Calculated properties

## VW3 (space group Fm-3m)
r²SCAN results
formation energy: -0.09 eV per atom

## Sm2Mo2C3 (space group C2/m)
GGA-PBEsol results
formation energy: -0.19 eV per atom

## NaTi2TaO6 (space group R-3)
r²SCAN results
remark: doubtful: it includes the strain energy of another functional's geometry
formation energy: -2.87 eV per atom

## Sc2MnCo2Al (space group C2/m)
GGA-PBEsol results
formation energy: -0.36 eV per atom